Simulation summary

W((CH3)3CN)(N(CH3)2) dissociation to W(N(CH3)2) + (CH3)3CN (all species adsorbed on W(110)) by RPBE//rev-vdW-DF2 (remark: an earlier saddle may be higher; the saddle is mainly another motion than the bond's breaking) => activation barrier relative to the adsorbed reactant 0.79 eV
(0001) surface of GaN, three quarters of its topmost gallium atoms capped by OH and the remainder by H2O, following adsorption of 1.9 HCl per square nanometer, reaction HCl(g) → HCl(surface, split or whole), 1.05 nm² cell by HSE06//r²SCAN+rVV10 (remark: not checked against measurements; a rebuilt layer, which a real surface needn't reach; the polar slab has an unscreened field; the starting surface has a lower form) => mean reaction energy between zero coverage and this coverage -1.21 eV, interval-averaged reaction energy (coverage from 1.0/nm² to the current coverage) -1.22 eV
amorphous In-Ga mixed oxide with a molar In-to-Ga ratio of 2:1, In atom (bonded to 6 O at 2.08 to 2.33 Å), defect-free, quenched sample 1 by r²SCAN with semicore states (remark: such values missed their lab check, which had only other elements; a learned potential made the glass) => ¹¹⁵In NQCC (C_Q) 106 MHz
clean monoclinic WO3(001), ordered monolayer of the sulfonic acid C4H10O3S (R-SO3H → RSO3* + H*, R = butyl, H* on a surface anion), 1.84 molecules per nm², 1 per cell by optB88-vdW on rev-vdW-DF2 geometries (remark: not checked against measurements; protons moved, so the layer isn't quite the equation's product) => ΔE_rxn per molecule (vs uncoated surface + gas, negative if favourable) -1.93 eV